At the PBE+D3(BJ) level, ZrSnS4 in P-3m1 shows a static dielectric constant κ of 25.2. According to DFT (PBEsol), ordered Ga₀.₅Al₀.₅P in No. 8 (+0.8% biaxial strain in the (001) plane) has a static dielectric constant κ of 11.7. According to DFT (PBEsol), RuSe₂ in No. 58 (-2.4% uniaxial strain along [010], other dimensions held) (remark: doubtful) has a static dielectric constant κ of 25.1. According to DFT (r2SCAN), In₂GaAl₂P₅ in No. 160 (+3.6% uniaxial strain along [1-100], other dimensions held) (remark: doubtful) has a static dielectric constant κ of 11.6. At the DFT (PBE) level, Pb₂HfTiO₆ in No. 99 shows a static dielectric constant κ of 106.8. At the DFT (PBEsol) level, HfNbNO3 in P21 shows a static dielectric constant κ of 22.7. At the DFT-LDA level, β-Zr₂N₂S (+2.25% shear strain between [1-100] and [11-20]) shows a static dielectric constant κ of 21.8. According to DFT (PBE), ordered CsBr₀.₅I₀.₅ in No. 123 has a static dielectric constant κ of 9.6.